Calculated properties

r2SCAN predicts that an H atom (neighbours Zn at 1.74 Å (which has 4 O), In at 1.85 Å (4 O); nearest O at 2.42 and 2.50 Å) at an O vacancy holding one H (charge -1; as H on metal; the missing O was bonded to 2 Ga and 1 Zn; nearest metals Zn at 1.4 Å, Ga at 1.4 Å, Ga at 2.0 Å, Zn at 3.4 Å and Zn at 3.7 Å) in InGaZnO₄ quenched into the amorphous state at 3 K ps⁻¹ (remark: such values missed their lab check, which had only other elements; a learned potential made the glass; it may ionize in a larger cell; metals trap two of the electrons, and in HSE06 such forms are almost never as stable as charge +1; the sign means little, as η is near 1) has a quadrupolar coupling C_Q(²H) of 0.039 MHz and an electric field gradient asymmetry parameter of 0.91. RPBE//rev-vdW-DF2 predicts that AlBr* → Al* + Br* on W(110) (remark: this method puts whole depositions too far uphill) has a surface reaction energy ΔE, each adsorbate in its own cell of 0.06 eV. r2SCAN on PBEsol geometries gives Al randomly substituted for Ir in cubic Ir (iridium) (Fm3̄m, no. 225) (defect-to-lattice-site ratio 2.9:100) an estimated relative weight of Ir states in the Fermi-level PDOS of 100 % and an estimated relative weight of Al states in the Fermi-level PDOS of 0.0 %. RPBE at r2SCAN's lattice gives a H–H defect pair (Hᵢ–Hᵢ) in orthorhombic HfO₂ (hafnia) (Pca2₁, no. 29) (C1-symmetric defect with net charge 0) a H-H bond distance at the defect site of 0.749 Å.